DFT results

Compound; Case; Functional; Hirshfeld charge of the Pb atom (in the sixth atomic layer) [e]; Hirshfeld charge of the Pb atom (in the ninth atomic layer) [e]
biaxially strained H-passivated Si(001)-2×1 (ε = −3.0%); neutral Pb atom on Si's site, 2.22 nm² cell; r2SCAN+rVV10; 0.08; 0.08